Simulation summary

Task: estimate the DFT-r2SCAN result for AlAuCa (P31m, trigonal).
Answer: length of lattice vector a 7.196 Å and lattice constant c 4.276 Å

Task: estimate the r2SCAN+D3(BJ)-ATM result for the Cu$_{8}$Ti(110) surface (I4/mmm, tetragonal) (10.9 Å film).
Answer: near-Fermi-level density of states (DOS, window half-width ≈ 0.2 eV) 0.694 states/eV per atom

Task: estimate the DFT-PBEsol result for the Ce$_{2}$N$_{2}$Se(10-11) surface (P-3m1, trigonal) (6.1 Å film).
Answer: ionization energy 2.76 eV

Task: estimate the DFT-r2SCAN result for the Ag$_{8}$Al(100) surface (I4/mmm, tetragonal) (8.5 Å film).
Answer: vacuum work function 4.22 eV

Q: What does DFT-r2SCAN give for the (010) surface of Hf2NiSi2 (C2/m) (5.8 Å film)?
A: The near-Fermi-level density of states (DOS, window half-width ≈ 0.2 eV) is 0.754 states/eV per atom.

Q: What does HISS give for a 2D sheet of CdI2-type silicon disulfide (P-3m1, trigonal) (3 layers)?
A: The calculated minimum direct band gap is 3.360 eV and the direction-averaged hole mass m$_{h}$ (harmonic mean) is 0.312 m_e.

Q: What does SevenNet-0 (machine-learned potential) give for the Mg$_\text{Pt}$ defect in Cu3Au-type Ni$_{3}$Pt (1 in 8)?
A: The substitution energy E$_{sub}$ is -0.18 eV.

Q: What does PET-OMat-S (machine-learned potential) give for the S$_\text{Te}$ defect in 1T-palladium ditelluride (1 in 36)?
A: The substitution energy E$_{sub}$ is 0.46 eV.

Q: What does r2SCAN+D3(BJ) give for the Va$_\text{Sb}^{0}$ defect (next to 3 Al and 1 Ga) in Al$_{2}$As$_{5}$Ga$_{5}$Sb$_{2}$ (Cm, monoclinic) (42-atom cell) (remark: doubtful: the moment doesn't fit the electron count, so bands are partly filled on this k-mesh)?
A: The total magnetization of the cell is 0.675 μ_B and the maximum site-projected spin moment is 0.087 μ_B.

Q: What does PBEsol+DMFT give for Al$_{4}$CrFe$_{5}$ (P4/mmm, tetragonal)?
A: The largest long-lived d-shell local moment in the paramagnetic state is 0.587 μ_B and the maximum equal-time d-shell moment is 2.004 μ_B.

Task: estimate the r2SCAN+rVV10+SOC result for ScSe$_{5}$ (Cmcm, orthorhombic).
Answer: near-Fermi-level density of states (DOS, window half-width ≈ 0.4 eV) 0.345 states/eV per atom

Task: estimate the vdW-DF-cx result for the Ag$_{2}$Al$_{2}$Ga$_{4}$Mg$_{3}$(10-10) surface (P-3m1, trigonal) (7.6 Å film).
Answer: vacuum work function 4.10 eV